Within r²SCAN shifted to the HSE06 gap + SOC, Ca2Bi2O2S3 [C2/m] is found to have a calculated onset above band gap of 0.01 eV, an onset of direct absorption at 10 per μm of 2.43 eV, a direct absorption at 589 nm of 5.4 per μm and an efficiency of an ideal solar cell 0.5 μm thick by direct absorption of 25.6 %.
Within r²SCAN shifted to the HSE06 gap + SOC, CsTaI6 [C2/c] is found to have a calculated onset above band gap of 0.09 eV, an onset of direct absorption at 10 per μm of 1.70 eV, a direct absorption at 589 nm of 28 per μm and an efficiency of an ideal solar cell 0.5 μm thick by direct absorption of 31.0 %.